Computed values

r2SCAN+U shifted to the HSE06 gap run on bismuth nickelate (#2) finished: n_∞ = 2.64, electronic dielectric constant = 6.98, refractive index at 589 nm = 3.22, Δn(λ → ∞) = 0.190, 589 nm birefringence = 0.468, direct-transition absorption onset at α = 1 × 10⁴ cm⁻¹ = 1.83 eV
r2SCAN+rVV10 run on La4PtTeSe2 (P2/m) finished: DOS at the Fermi level = 0.63 per eV per atom
r²SCAN run on Ta6FeAl (#200) finished: orbital-resolved DOS at E_F for Ta 5d (eV⁻¹ per Ta atom) = 0.73, orbital-resolved DOS at E_F for Fe 3d (eV⁻¹ per Fe atom) = 0.44, orbital-resolved DOS at E_F for Al 3p (eV⁻¹ per Al atom) = 0.19
r2SCAN+rVV10 run on Sr2UP3 (#12) finished: first-neighbor distance r(U–P) = 2.77 Å, first-neighbor distance r(Sr–P) = 2.97 Å
r2SCAN with spin–orbit coupling run on La4O3N2 (#12) finished: r²SCAN bandgap including SOC = 1.93 eV
r²SCAN run on ScRhAs (#189) finished: R(450 nm) = 46 %, R(550 nm) = 44 %, R(633 nm) = 43 %, R(650 nm) = 44 %
GW (G0W0 from r2SCAN) run on Zn2GeSe4 (#121) finished: calculated band gap = 2.87 eV
r²SCAN run on NbVFe (#74) finished: mean Bader effective charge Q_B of Nb = 0.62 e, mean Bader effective charge Q_B of V = 0.29 e, mean Bader effective charge Q_B of Fe = -0.91 e
r²SCAN run on yttrium(III) sulfate (#167) finished: elastic constant C11 = 103 GPa, elastic constant C12 = 60.7 GPa, elastic constant C13 = 43.6 GPa, elastic constant C33 = 38.7 GPa, elastic constant C44 = 27.5 GPa, elastic constant C14 = -6.6 GPa
r²SCAN run on ordered Cd0.5Zn0.5F2 (#88) finished: EFG V_zz (Cd) = -0.41 ×10²¹ V/m², EFG asymmetry parameter η at the Cd site = 0.00, EFG V_zz (Zn) = 2.85 ×10²¹ V/m², EFG asymmetry parameter η at the Zn site = 0.00, absolute value of the nuclear quadrupole coupling constant of zinc = 8.41 MHz, highest NQR transition frequency for Zn = 2.52 MHz
r2SCAN+rVV10 run on Mn2V3Te8 (#12) finished: first-neighbor distance r(Mn–Te) = 2.72 Å, first-neighbor distance r(V–Te) = 2.72 Å
r²SCAN run on Zr3NbC2N2 (#166) finished: orbital-resolved DOS at E_F for Zr 4d (eV⁻¹ per Zr atom) = 0.41, orbital-resolved DOS at E_F for Nb 4d (eV⁻¹ per Nb atom) = 0.53, orbital-resolved DOS at E_F for C 2p (eV⁻¹ per C atom) = 0.15, orbital-resolved DOS at E_F for N 2p (eV⁻¹ per N atom) = 0.12
r2SCAN+U run on Rb3BaNi2F9 (P-3m1) finished: conduction-band density-of-states effective mass = 13 m_0, effective density of states for electrons at T = 300 K = 1.2e+21 cm⁻³, energy distance to the next-lowest conduction band with the same spin orientation = 0.05 eV, m*_DOS,h = 44 m_0, effective density of states in the valence band at 300 K = 7.3e+21 cm⁻³, ΔE to next VB (same spin) = 0.00 eV
r2SCAN+rVV10 run on Li3AgBr4 (#31) finished: conduction-band density-of-states effective mass = 0.40 m_0, effective density of states for electrons at T = 300 K = 6.4e+18 cm⁻³, energy difference between the first and second conduction bands = 1.22 eV, effective mass (holes) = 3.3 m_0, m*_DOS,h = 5.0 m_0, effective density of states in the valence band at 300 K = 2.8e+20 cm⁻³
r²SCAN run on TiTa4Se8 (#194) finished: μ_0M = 0.034 T, P(E_F) = 9 %
r²SCAN run on InGaIrO6 (#163) finished: In 5s orbital occupancy per atom = 0.5, occupied In 5s band centre relative to the VBM = -5.80 eV, In 5p orbital occupancy per atom = 0.7, occupied In 5p band centre relative to the VBM = -4.24 eV, Ga 4s orbital occupancy per atom = 0.5, occupied Ga 4s band centre relative to the VBM = -6.07 eV